First-principles data

Q: What does ωB97X-D3(BJ) give for gaseous BF3(PMe3) (name: trifluoro(trimethylphosphine)boron)?
A: The B-F distance (center to ligand) is 1.385 Å, the B-P distance is 2.040 Å, the F-B-F angle is 113 degrees, the smallest F-B-P angle is 105 degrees and the largest F-B-P angle is 106 degrees.